Compound  Symmetry  Case  Theory  Remark  Result  experimental value
InGa2Sb3Te9  -  freestanding sheet  DFT (LDA)  -  enthalpy of formation -0.10 eV atom⁻¹  -
In  I4/mmm  -  DFT-PBEsol  -  D(E) averaged from about 0.4 eV below to about 0.4 eV above EF 0.424 states/eV per atom  -
β-Si3N4 (0001) surface  -  5.9 Å thick film  PBE+D3(BJ)  doubtful: it includes the strain energy of another functional's geometry  specific surface energy 2.91 J m-2  Si3N4 (phase not stated): mean surface energy 1.8 J/m² (powder, clean, not oxidised)
NiAs-type CrSb  P63/mmc  (11-20) surface, 6.0 Å film  DFT-PBE  -  work function Φ 4.48 eV  -